| Compound | Symmetry | Method | Magnetocrystalline anisotropy constant [MJ/m³] | MAE [meV per magnetic atom] | Magnetic anisotropy field HK [T] | Magnetic hardness parameter κ | Upper bound on (BH)_max [kJ/m³] | Total spin magnetisation (μ₀M_spin) [T] |
|---|---|---|---|---|---|---|---|---|
| nickel cobalt iron selenide (NiCo2FeSe6) | R3 | r²SCAN with spin–orbit coupling | 0.64 | 0.17 | 7.9 | 4.38 | 8 | 0.20 |